C6H14ClNO5 (P21)
functional: r2SCAN+rVV10
electron density of states mass: 3.8 m_e
effective density of conduction states at 300 K: 1.9e+20 per cm³
distance to the next conduction band: 0.19 eV
hole mass: 17 m_e
hole density of states mass: 17 m_e
effective density of valence states at 300 K: 1.7e+21 per cm³